First-principles data

r2SCAN+rVV10 run on La6P2Sb3Se (C2/m, No. 12) finished: B_0 = 67 GPa
r2SCAN+rVV10 run on AgGeS2Se (C2/m, No. 12) finished: bulk modulus −V(∂P/∂V) = 21.9 GPa
DFT-r2SCAN run on hafnium cobalt silicide (Hf2Co3Si) (P63/mmc, No. 194) finished: formation energy per atom = -0.52 eV per atom
DFT-r2SCAN run on La-Mg-Ag compound LaMg11Ag (C2/m, No. 12) finished: formation energy per atom = -0.11 eV per atom
r2SCAN+U run on calcium titanium tantalum oxide (Ca2TiTaO6) (C2/m, No. 12) finished: calculated smallest direct gap = 1.06 eV, calculated band gap in the presence of spin-orbit coupling = 0.81 eV
DFT-r2SCAN run on Ca-Mg-Pt-Ga compound Ca2MgPt3Ga4 (P-4m2, No. 115) finished: N(E_F) with SOC = 0.47 per eV per atom
DFT-r2SCAN run on palladium gold selenide (Pd4AuSe8) (F-43m, No. 216) finished: ε″ (interband, 0.5 eV) = 5.5, ε″ (interband, 0.75 eV) = 12, ε″ (interband, 1 eV) = 27, ε″ (interband, 1.25 eV) = 19, ε″ (interband, 1.5 eV) = 21, ε″ (interband, 2 eV) = 21
DFT-r2SCAN run on gadolinium zinc germanide (Gd2Zn6Ge3) (P-62m, No. 189) finished: ratio of absorption cross-section to particle volume for a small sphere suspended in water at wavelengths of 400 to 700 nm = 7.9 μm²/μm³, ratio of absorption cross-section to particle volume for a small sphere suspended in water at wavelengths of 700 to 1350 nm = 2.4 μm²/μm³
r2SCAN+U run on iron oxide (Fe11O12) (P-1, No. 2) finished: G-modulus = 67.8 GPa, Young's modulus (Y) = 180 GPa, ν = 0.33, mass density = 5.63 g/cm3, bulk modulus −V(∂P/∂V) = 171 GPa, A^U = 0.14
DFT-r2SCAN run on BiAuO2 (C2/m) finished: effective electron mass at 22° to the c direction = 0.28 mₑ, electron m* (∥ b) = 0.35 mₑ, conduction-band effective mass along the [101] axis = 0.43 mₑ
DFT-r2SCAN run on titanium niobium gallium nitride (TiNb3Ga2N2) (P3m1, No. 156) finished: formation energy per atom = -0.94 eV per atom
r2SCAN+rVV10 shifted to the HSE06 gap run on CmOAt (P4/nmm) finished: static index of refraction (electronic only) = 2.35, clamped-ion dielectric permittivity ε(∞) = 5.52, refractive index at 589 nm = 2.46, long-wavelength birefringence = 0.129, Δn at 589 nm = 0.155, ν_d = 17
DFT-r2SCAN run on Ca-Y-Pd compound CaYPd2 (Fm-3m, No. 225) finished: elastic stiffness constant C11 = 124 GPa, elastic stiffness constant C12 = 56.9 GPa, elastic stiffness constant C44 = 28.9 GPa
DFT-r2SCAN run on nickel indium telluride (Ni2InTe) (Pbcm, No. 57) finished: N(E_F) = 0.60 per eV per atom
DFT-r2SCAN run on G-phase Al12Mn finished: B_0 = 82 GPa
DFT-r2SCAN run on Li2(UO2)3(P2O7)2 (P-1) finished: elastic stiffness constant C44 = 25.5 GPa, elastic stiffness constant C55 = 46.9 GPa, elastic stiffness constant C66 = 24.6 GPa, elastic stiffness constant C14 = -1.0 GPa, elastic stiffness constant C15 = -0.4 GPa, elastic stiffness constant C16 = 5.0 GPa